First-principles data

At the HSE06@PBE level, a (11-20) slab of Cs4CdAsP (#160) (6.2 Å thick) shows an EA of 1.1 eV.
According to PBE, NaBiZrTiO6 (#8) has a heat of formation of -2.5 eV per atom.
At the SCAN level, CsScBr3 (#221) shows a heat of formation of -2.0 eV per atom.
According to PBEsol, Al2InGa3As6 (#8) has a ρ of 4.859 g/cm^3, an average nearest-neighbour interatomic distance of 2.462 Å, a unit-cell edge length a of 7.019 Å, a unit cell dimension b of 12.16 Å, a unit-cell edge length c of 7.027 Å and a β (conventional cell) of 109.4 degrees.
According to PBE, δ-HfN has a mean density of states in a window of roughly ±0.4 eV centred on EF of 0.283 states/eV per atom.
At the HSE06@PBE level, a (0001) slab of low quartz (SiO2) (9.1 Å thick) shows a calculated bandgap of 5.6 eV. In experiments on bulk SiO2 (hexagonal, P3121), the band gap is 8.9 eV (direct).
According to PBE, SnSi5C6 (P31m) has a lowest Γ-point phonon frequency excluding acoustic modes (imaginary reported as negative) of 187.6 1/cm.
According to PBE, PdFe (#166) has a unit-cell edge length a of 2.720 Å and a unit-cell edge length c of 13.04 Å.
According to LDA, SnGeSTe (#160) has a calculated Eg^dir of 0.196 eV.
According to PBE+D4, the (110) surface of CsCl-type LaZn (Pm-3m) (13.3 Å film) has a workfunction of 3.0 eV.
At the rSCAN level, CdSnO3 (#12) shows a calculated largest gap near EF of 1.277 eV and a calculated energy gap between occupied and unoccupied states of 1.277 eV. In the lab, CdSnO3 (perovskite) shows a band gap of 3.0 eV.
At the PBEsol level, RuNi2AgAl4 (P4/mmm) shows a mean density of states in a window of roughly ±0.4 eV centred on EF of 0.440 states/eV per atom.
According to PBE+D4, AuCu2AsSe3S (#8) has a cell volume per atom of 22 Å3/atom.
According to r2SCAN, a (0 0 1) slab of anatase HfO2 (7.8 Å thick) has an E_vac − E_VBM of 6.2 eV.
According to PBE, a neutral Ba-on-Cd antisite (site 1 of 2) in BaSrCd4As4 (P-3m1) (30-atom cell, from the pure elements) has a defect formation enthalpy ΔHf of -0.3 eV.
According to CHGNet 0.3.0 (machine-learned potential), chalcopyrite CuGaSe2 (I-42d) has a frequency of the highest optical mode at Γ in the computed cell of 154.3 1/cm.
According to PBE+D4, a two-dimensional crystal of Bi2TeSe2 (#12) (2L) has an electron effective mass of 0.10 m₀.
According to PBEsol, a neutral aluminum monovacancy (V_Al) (site 5 of 6) in Ta2NbWAl12 (#47) (32 atoms per supercell, pure elements as reference) has a defect formation enthalpy ΔHf of 1.6 eV.
According to LDA, Te5Se (#5) has a cell volume per atom of 31 Å3/atom.
According to LDA, Si2CGe (#8) has a mean density of states in a window of roughly ±0.4 eV centred on EF of 0.118 states/eV per atom.
At the PBE level, the (010) surface of Ga5AlP6 (Cm) (17.3 Å film) shows an E_vac − E_VBM of 5.4 eV.
At the PBEsol level, a (101) film of Hg (about 12 Å thick, with Cd for the outermost Hg) shows a workfunction of 4.2 eV.
At the PET-MAD-S 1.6 (machine-learned potential) level, In3Ga2Te3Se2 (#12) shows a heat of formation of -0.4 eV per atom.
According to PBEsol, the (100) surface of TiVO4 (Pmn21) (3.7 Å film) has a γ_surf of 0.4 J/m2.